Simulation summary

Q: What does r2SCAN give for the NiCu₃ (001) surface (space group Cmmm, No. 65) (top layer NiCu, then 2 Cu and, on the other side, top layer 2 Cu, then NiCu)?
A: The γ_avg is 2.05 J/m2 and the mean direction-averaged surface stress (tensile positive) is 1.4 N/m.

Q: What does r2SCAN give for the KMnO₄ (001) surface (space group Pnma, No. 62) (top layer O, then O and K)?
A: The out-of-plane displacement of outer oxygen atoms (positive away from the slab centre) is -0.04 Å.